| crystal | case | method | remark | Si-F distance at the transition state (a bond that the reaction forms) [Å] | O-H distance at the transition state (a bond that the reaction forms) [Å] | scissile F–H bond length in the transition structure [Å] | scissile Si–O bond length in the transition structure [Å] | lower bound on the imaginary frequency of the transition state [cm-1] |
|---|---|---|---|---|---|---|---|---|
| amorphous SiO2 surface with OSiMe3 and OH coverages of 2.1 and 2.1 nm⁻², respectively | etch step (*O)3Si(OSi(CH3)3) + HF(g) → (*O)2SiF(OSi(CH3)3) + *OH (HF breaking the Si-O back bond), initial coordination shell of the reacting Si: 4 O at 1.59, 1.61, 1.65 and 1.65 Å, scissile bond 1.65 Å, supercell area 1.45 nm² | r2SCAN+rVV10 | one patch of a glass that a learned potential made; one site of one small amorphous model | 1.96 | 1.07 | 1.33 | 1.86 | 415 |